formula, case, functional, remark, result
isolated system of one neutral molybdenum atom and one neutral cesium atom, "lowest electronic state found, head-on collision, by centre-of-mass energy", scalar-relativistic PBE0, not checked against measurements, classical turning point at 1000 eV 0.714 Å; classical turning point at 3000 eV 0.512 Å
an isolated pair of neutral Li and Ca atoms, "lowest electronic state found, head-on collision, by centre-of-mass energy", scalar-relativistic r²SCAN, not checked against measurements, classical turning point at 1000 eV 0.248 Å; classical turning point at 3000 eV 0.1319 Å
isolated system of one neutral helium atom and one neutral tungsten atom, "lowest electronic state found, head-on collision, by centre-of-mass energy", scalar-relativistic MP2, not checked against measurements, classical turning point at 300 eV 0.4709 Å; classical turning point at 1000 eV 0.2973 Å; classical turning point at 3000 eV 0.1829 Å
isolated system of one neutral neon atom and one neutral titanium atom, "lowest electronic state found, head-on collision, by centre-of-mass energy", scalar-relativistic Hartree-Fock, not checked against measurements, classical turning point at 1 eV 2.064 Å; classical turning point at 3 eV 1.688 Å; classical turning point at 10 eV 1.392 Å; classical turning point at 30 eV 1.126 Å; classical turning point at 100 eV 0.814 Å; classical turning point at 300 eV 0.590 Å